First-principles data

| compound | symmetry | functional | phonon free energy F_ph(50 K) [meV per atom] | phonon free energy F_ph(100 K) [meV per atom] | phonon free energy F_ph(200 K) [meV per atom] | phonon free energy F_ph(298 K) [meV per atom] | phonon free energy F_ph(600 K) [meV per atom] | phonon free energy F_ph(1000 K) [meV per atom] |
|---|---|---|---|---|---|---|---|---|
| Mn6Ni16Si7 G-phase | - | DFT-r2SCAN | 43 | 41 | 28 | 6 | -104 | -308 |
| tetragonal CdCu2Se4Si | I-42m | DFT-r2SCAN | 29 | 24 | 2 | -31 | -176 | -426 |
| La2O2Te | I4/mmm | DFT-r2SCAN | 39 | 35 | 17 | -11 | -137 | -364 |
| C2H3KS3 | P21/c | r²SCAN+rVV10 | 143 | 140 | 127 | 107 | 18 | -145 |
| monoclinic GeO3Sn | C2/c | DFT-r2SCAN | 62 | 60 | 47 | 27 | -73 | -261 |
| orthorhombic Mg2GeO4 (magnesium orthogermanate) | Imma | DFT-r2SCAN | 78 | 78 | 73 | 62 | -6 | -150 |
| antiperovskite CSc3Sn | - | DFT-r2SCAN | 47 | 45 | 32 | 10 | -97 | -297 |
| monoclinic ordered Mg0.25Zn0.75F2 | Cm | DFT-r2SCAN | 49 | 46 | 33 | 11 | -96 | -295 |
| Na5PaS5 | C2/m | DFT-r2SCAN | 32 | 29 | 11 | -18 | -148 | -380 |
| CuFe2InSe4 | I-42m | DFT-r2SCAN | 26 | 21 | -2 | -36 | -184 | -439 |
| monoclinic C6H8MnO4 | C2/c | r²SCAN+rVV10 | 202 | 201 | 195 | 185 | 136 | 33 |
| Li2CrF6 | P21/c | r²SCAN+U | 61 | 59 | 51 | 34 | -55 | -229 |
| α-aluminium oxide hydroxide | - | DFT-r2SCAN | 148 | 148 | 145 | 139 | 93 | -13 |
| orthorhombic BKNa2O3 | Pmmn | DFT-r2SCAN | 73 | 71 | 60 | 41 | -53 | -230 |
| orthorhombic BO2TeY | Cmc21 | DFT-r2SCAN | 82 | 79 | 66 | 44 | -55 | -238 |
| MgBeTe2 | I-42d | r²SCAN+rVV10 | 39 | 35 | 16 | -13 | -142 | -371 |
| trigonal Gd2I2Sn | P-3m1 | r²SCAN+rVV10 | 16 | 8 | -24 | -67 | -244 | -539 |
| epsilon-Ag3Sn | - | DFT-r2SCAN | 15 | 7 | -25 | -68 | -247 | -544 |
| orthorhombic CdCsGdTe3 | Cmcm | r²SCAN+rVV10 | 14 | 5 | -29 | -74 | -259 | -564 |
| Gd3Au3Bi4 | I-43d | r²SCAN+rVV10 | 15 | 6 | -27 | -72 | -254 | -556 |
| hexagonal MoS8V4 | P63/mmc | DFT-r2SCAN | 52 | 51 | 42 | 24 | -71 | -253 |
| monoclinic AsFHfO4 | C2/m | DFT-r2SCAN | 73 | 71 | 62 | 45 | -40 | -208 |
| monoclinic Bi2O10SeTe2 | C2/c | DFT-r2SCAN | 61 | 58 | 43 | 20 | -86 | -283 |
| tetragonal Hf3Te2 | I4/mmm | r²SCAN+rVV10 | 21 | 16 | -10 | -47 | -204 | -473 |
| rhombohedral B2MnO6Sn | R-3 | r²SCAN+U | 99 | 98 | 92 | 80 | 13 | -127 |
| KNO3 phase IV | Pnma | DFT-r2SCAN | 90 | 87 | 72 | 50 | -49 | -231 |
| trigonal ordered W0.5Mo0.5Se2 | P-3m1 | r²SCAN+rVV10 | 36 | 34 | 18 | -8 | -129 | -349 |
| B19 AuTi | Pmma | DFT-r2SCAN | 25 | 20 | -2 | -36 | -184 | -440 |
| Ba3SrTe4 | Cmmm | r²SCAN+rVV10 | 14 | 6 | -27 | -72 | -255 | -557 |
| orthorhombic Ca2F6Pd | Cmce | DFT-r2SCAN | 49 | 47 | 36 | 15 | -87 | -281 |
| YMnAlS4 | Imma | DFT-r2SCAN | 40 | 37 | 22 | -3 | -121 | -336 |
| rhombohedral BiO6SbZn2 | R3 | DFT-r2SCAN | 59 | 56 | 44 | 24 | -76 | -264 |